Q: What does PET-OMAD-S+D3(BJ) (machine-learned potential) give for ZnBi2Se4 in R-3m?
A: The formation energy is -0.39 eV per atom.

Q: What does DFT-LDA give for KYF2I2 in R3m (remark: doubtful: it includes the strain energy of another functional's geometry)?
A: The formation energy is -2.63 eV per atom.